Simulation summary

HSE06 on r2SCAN+rVV10 geometries gives an unsupported (100) nanosheet comprising 6 cationic layers of orthorhombic Pca21-ZrO2 (polar along c, each face carrying 1 × 2 Cl in place of 1 O per 26 Å²) (remark: not checked against measurements; the k-mesh can miss a band edge) an electron affinity (from the bulk band edge, mean of both faces) of 3.76 eV.

r2SCAN+rVV10 gives the 4-cation-layer free-standing (001) slab of α-PbO2-structured TiO2 (Pbcn) (4.5 x 5.5 x 4.9 Å reference cell for hkl, uncovered surfaces) (remark: not checked against measurements; the k-mesh can miss a band edge) an electron affinity (from the bulk band edge, mean of both faces) of 4.42 eV.

HSE06 on r2SCAN+rVV10 geometries predicts that a freestanding (010)-oriented monoclinic HfO2 (P21/c) thin film with a thickness of 8 cation layers (before adsorption) (remark: not checked against measurements; the k-mesh can miss a band edge) has an electron affinity (from the bulk band edge, mean of both faces) of 3.35 eV.

HSE06 on r2SCAN+rVV10 geometries gives a slab model of the orthorhombic Pbcn Hf0.5Zr0.5O2 (101) surface (free-standing, 5 cation layers) (indices defined for lattice constants 4.9, 5.7, 5.2 Å, hafnium and zirconium occupying alternate planes, nothing adsorbed) (remark: not checked against measurements; it may have no barrier to the lower form; only metastable; the k-mesh can miss a band edge) an electron affinity (from the bulk band edge, face with the higher vacuum level) of 1.40 eV and an electron affinity (from the bulk band edge, face with the lower vacuum level) of 1.01 eV.